Q: What does HSE12 give for the orthorhombic CdZnTe₂(110) surface (space group Pmc2₁) (slab thickness = 3.8 Å)?
A: The CBM depth below vacuum is 3.02 eV.

Q: What does r2SCAN give for the monoclinic KNaRu₂O₆(001) surface (space group C2/c) (slab thickness = 3.4 Å) (remark: not the ground state; doubtful)?
A: The CBM depth below vacuum is 3.51 eV.

Q: What does HSE06 give for the (100) surface of KAuBr3 (space group C2/m) (5.4 Å film)?
A: The CBM depth below vacuum is 4.79 eV.

Task: estimate the r²SCAN+D4 result for the tetragonal CaLa₂ThN₄(100) surface (space group I4/mmm) (slab thickness = 12.8 Å).
Answer: CBM depth below vacuum 1.69 eV

Q: What does PBEsol+SOC give for the rhombohedral La₂CoAlO₆(112̄0) surface (space group R3̄) (slab thickness = 5.4 Å) (remark: doubtful)?
A: The CBM depth below vacuum is 4.87 eV.

Task: estimate the r2SCAN result for the rhombohedral Al₅P₃AsSb(112̄0) surface (space group R3m) (slab thickness = 6.0 Å).
Answer: CBM depth below vacuum 4.99 eV

Q: What does r2SCAN give for the tetragonal K₂NaNbO₄(100) surface (space group I4̄) (slab thickness = 5.7 Å)?
A: The CBM depth below vacuum is 0.53 eV.

Task: estimate the HSE06 result for the rhombohedral InGa₂AlO₆(112̄0) surface (space group R3̄) (slab thickness = 5.2 Å).
Answer: CBM depth below vacuum 4.41 eV

Task: estimate the SG4 result for the trigonal In₂AlNAs₂(112̄0) surface (space group P3m1) (slab thickness = 3.9 Å).
Answer: CBM depth below vacuum 3.62 eV

Task: estimate the HSEsol result for the (11-20) surface of CaTlSbCl6 (space group P312) (3.5 Å film).
Answer: CBM depth below vacuum 4.00 eV

Task: estimate the HSE06 result for a 2D form of SnZnSeTe (remark: doubtful).
Answer: CBM depth below vacuum 4.32 eV

Task: estimate the PBEsol result for the (10-11) surface of Ag2ZrCl6 (space group R-3) (10.9 Å film).
Answer: CBM depth below vacuum 4.44 eV

Task: estimate the PBEsol result for the tetragonal BeTl₂SiTe₄(100) surface (space group I4̄2m) (slab thickness = 12.5 Å).
Answer: CBM depth below vacuum 4.80 eV

Task: estimate the optB88-vdW result for the (001) surface of SrHN (space group Cmcm) (16.3 Å film).
Answer: CBM depth below vacuum 1.66 eV

Q: What does r2SCAN give for the orthorhombic HfSiC₂(010) surface (space group Pmc2₁) (slab thickness = 12.4 Å)?
A: The CBM depth below vacuum is 3.20 eV.

Q: What does HSE12 give for the (100) surface of Li2HgSiSe4 (space group I-42m) (8.6 Å film)?
A: The CBM depth below vacuum is 3.97 eV.

Task: estimate the rVV10 result for a 2D form of monoclinic HfTeSe₄ (space group C2/m) (1-layer).
Answer: CBM depth below vacuum 4.79 eV

Task: estimate the rev-vdW-DF2 result for the (110) surface of Sr2GeN2 (space group Cmce) (9.7 Å film).
Answer: CBM depth below vacuum 2.31 eV

Q: What does HSE06 give for the tetragonal SrInAlTe₄(100) surface (space group P4/nbm) (slab thickness = 8.2 Å)?
A: The CBM depth below vacuum is 3.83 eV.

Task: estimate the PBEsol result for the monoclinic MgZnSi₂O₆(001) surface (space group C2/c) (slab thickness = 7.4 Å).
Answer: CBM depth below vacuum 3.75 eV

Q: What does r2SCAN give for the rhombohedral MgLuAlO₄(112̄0) surface (space group R3m) (slab thickness = 6.7 Å)?
A: The CBM depth below vacuum is 1.80 eV.

Task: estimate the HSE06@PBE result for the Rh2O3(II)-type In₂O₃(010) surface (slab thickness = 5.5 Å).
Answer: CBM depth below vacuum 5.59 eV
Experiment gives In2O3 (Ia-3) an electron affinity of 4.45 eV.

Q: What does rVV10 give for the pyrite NaO₂(001) surface (slab thickness = 10.9 Å)?
A: The CBM depth below vacuum is 3.41 eV.

Q: What does r2SCAN give for a 2D form of monoclinic ScSb₅Se₃Te₆ (space group Cm) (2 monolayers) (remark: doubtful)?
A: The CBM depth below vacuum is 4.52 eV.

Task: estimate the r²SCAN+rVV10 result for the orthorhombic Lu₂Te₃(001) surface (space group Fddd) (slab thickness = 18.9 Å).
Answer: CBM depth below vacuum 4.10 eV

Task: estimate the HISS+SOC result for the trigonal Ga₃AlPSb₃(112̄0) surface (space group P3m1) (slab thickness = 10.5 Å) (remark: doubtful: this k-mesh is coarse for a metal).
Answer: CBM depth below vacuum 3.78 eV

Q: What does WC give for the orthorhombic BaCaCdSb₂(100) surface (space group Cmc2₁) (slab thickness = 4.7 Å)?
A: The CBM depth below vacuum is 2.57 eV.

Q: What does mBEEF give for the (110) surface of Mg2SeTe (space group P4/mmm) (8.6 Å film)?
A: The CBM depth below vacuum is 3.95 eV.

Q: What does HSE06 give for a (10-11) film of AlP3 (about 10 Å thick, with Ga for the outermost Al) (remark: doubtful: this k-mesh is coarse for a metal)?
A: The CBM depth below vacuum is 4.38 eV.

Q: What does HSE06 give for the tetragonal CsKS(100) surface (space group P4/nmm) (slab thickness = 15.1 Å)?
A: The CBM depth below vacuum is 0.97 eV.

Q: What does PBEsol give for the monoclinic RbNaCdO₂(001) surface (space group C2/c) (slab thickness = 4.8 Å)?
A: The CBM depth below vacuum is 1.84 eV.

Task: estimate the r²SCAN+SOC result for the triclinic SnHgS₂(001) surface (space group P1̄) (slab thickness = 9.2 Å).
Answer: CBM depth below vacuum 5.88 eV